Calculated properties

Calculations on GeSe3 (No. 78) with r2SCAN+rVV10 yield a volume of 26.4 Å³ per atom.

Calculations on Na9Fe4Mo5O24(PO4) (No. 160) with r2SCAN+U yield a largest atomic moment of 3.78 μB, a magnetisation of 0.00 T and a lead of parallel spins over the best other order of -213 meV per magnetic atom.

Calculations on AgHgBr3 (Cm) with r2SCAN+rVV10 yield an energy of formation of -0.47 eV per atom.

Calculations on the (111) surface of ScMoFeRu3Ga2 (Cmme) with PBEsol yield a surface energy of 2.21 J/m².

With r2SCAN+U, we obtain for CoRh3O6 (No. 146) a density of 7.38 g/cm³, an energy above competing phases of 48 meV/atom and a states at Fermi level of 0.33 per eV per atom.

Calculations on NbO(SeO3)F (No. 19) with r2SCAN+rVV10 yield a volume of 14.6 Å³ per atom.

Calculations on Co8AlSi4 (No. 166) with PBEsol yield a net moment of 0.48 μB per atom.

Calculations on Ta2MoC2 (No. 99) with r2SCAN yield a volume of 12.2 Å³ per atom.

With r2SCAN, we obtain for LaTiN2 (No. 129) a density of 6.21 g/cm³, an energy above competing phases of 56 meV/atom, a cohesive energy of 6.23 eV/atom and a states at Fermi level of 0.33 per eV per atom.

Calculations on YSbSe4 (Cc) with r2SCAN+rVV10 yield an energy of formation of -1.04 eV per atom.

Calculations on MnGaAlS4 (No. 156) with r2SCAN+rVV10 yield a largest atomic moment of 4.28 μB, a magnetisation of 0.00 T and a lead of parallel spins over the best other order of -17 meV per magnetic atom.

With r2SCAN+rVV10, we obtain for Bi4As2S3 (No. 62) a density of 7.55 g/cm³, an energy above competing phases of 78 meV/atom and a cohesive energy of 3.03 eV/atom.

Calculations on Ca2Tc3O8 (No. 12) with HSE06 yield a largest atomic moment of 1.75 μB, a magnetisation of 0.00 T and a lead of parallel spins over the best other order of -68 meV per magnetic atom.

With r2SCAN+rVV10, we obtain for Mn2SiTe4 (No. 62) a bulk modulus of 42 GPa.

Calculations on ZrTi2NbVN5 (R3m) (no spin) with r2SCAN yield an energy of formation of -1.58 eV per atom.

Calculations on ErYO2(SeO4) (No. 110) with r2SCAN+rVV10 yield a density of 6.49 g/cm³ and an energy above competing phases of -6 meV/atom.

With r2SCAN, we obtain for a (01-18)-oriented MgTi3C2N2 surface (No. 166) a surface energy of 1.48 J/m².

With r2SCAN, we obtain for B5C2 (No. 62) an energy of formation of -0.04 eV per atom.

Calculations on SrGa2Sn3 (No. 131) with r2SCAN yield a density of 5.35 g/cm³, an energy above competing phases of 124 meV/atom, a cohesive energy of 3.10 eV/atom and a states at Fermi level of 0.27 per eV per atom.

With r2SCAN, we obtain for LaCoGe (No. 109) a bulk modulus of 74 GPa.

Calculations on RbLi(NO3)2 (No. 122) with HSE06 yield a calculated band gap of 5.41 eV.

Calculations on Ba2Sr2MnFeTaWO12 (No. 9) with r2SCAN yield a volume of 13.3 Å³ per atom.

With r2SCAN, we obtain for orthorhombic dimolybdenum carbide an energy of formation of -0.13 eV per atom. When it is measured, the formation enthalpy is -52.3 kJ/mol (orthorhombic, 298 K).

Calculations on Zr9C8Sb2 (No. 166) with r2SCAN yield a volume of 15.4 Å³ per atom.